First-principles data

DD-PBE0 run on AlBN2 (Pmn21), -1% biaxial strain in the (001) plane finished: theoretical bandgap = 6.1 eV
GGA-PBEsol run on Rb2NaTiOF5 (I4mm) finished: Hill-averaged shear modulus G_H = 25.18 GPa, Hill-averaged Young's modulus = 63.19 GPa, elastic constant C11 = 75.10 GPa, elastic constant C12 = 27.66 GPa, elastic constant C13 = 26.78 GPa, elastic constant C33 = 74.01 GPa
GGA-PBEsol run on TiRuRhAl (P4mm) finished: atomic volume = 14 Å^3/atom
BEEF-vdW run on Hf4SiC2P (P-6m2) finished: atomic volume = 15 Å^3/atom
PET-OMat-S (machine-learned potential) run on LiMoOsAl (F-43m), under biaxial strain of +1.2% in the (001) plane finished: strain energy = 3.084 meV atom⁻¹, mean in-plane normal stress in the tension-positive convention = 2.957 GPa
r²SCAN+D3(BJ) run on YCa2SbO6 (R3) finished: static k value = 14
optB88-vdW run on BaPdGeSi2 (I4mm) finished: atomic volume = 22 Å^3/atom
SevenNet-l3i5 (machine-learned potential) run on Zn5Cu4 (I4/mmm), under 12 GPa pressure (remark: doubtful: it relaxed to a cell whose proportions differ from the given one's by over 8%; without LO-TO splitting) finished: highest-frequency Γ mode without LO–TO splitting = 231 1/cm
vdW-DF2 run on Li2InAlS4 (I-4) finished: atomic volume = 23 Å^3/atom
PBEsol+SOC run on Mg2Co3Ga (R-3m) finished: net spin moment = 0.6 μ_B/atom
r²SCAN run on CuAlSnS4 (I-4) finished: lowest zone-center optical phonon frequency (negative if imaginary) = 91.68 1/cm
PET-MAD-S 1.6 (machine-learned potential) run on Ag4Ti2SeSTe4 (Cm) finished: atomic volume = 29 Å^3/atom
HISS run on CaRuN (P42/mmc) finished: elastic constant C33 = 139.0 GPa, elastic constant C44 = 49.94 GPa, Poisson's ratio (Voigt–Reuss–Hill average) = 0.278, aggregate compressional wave velocity V_P = 6.455 km s⁻¹, aggregate shear-wave velocity V_S = 3.580 km s⁻¹, Debye temperature from elastic constants = 476.8 K
r²SCAN+SOC run on BaSr2CaTe4 (P2/m), under biaxial strain of +1% in the (100) plane finished: strain energy = 1.361 meV atom⁻¹, mean in-plane normal stress in the tension-positive convention = 0.567 GPa
MACE-MPA-0 (machine-learned potential) run on YNiCdSi2 (I-4m2) finished: enthalpy of formation = -0.5 eV/atom
PET-MAD-S 1.6 (machine-learned potential) run on HfFeIrIn (F-43m), +2.4% biaxial strain in the (110) plane finished: atomic volume = 16 Å^3/atom